substitutional Be on the Ta site in amorphous Ni$_{50}$Ta$_{50}$, averaged over sites; r2SCAN (remark: this method missed its lab check; a learned potential made the glass; some hops differ from the host atom's; only 2 sites gave a value; sites were chosen for an easy hop of the host's atom); difference in vacancy-mediated diffusion activation energy from Ta self-diffusion, taken as barrier difference less vacancy binding energy 0.69 eV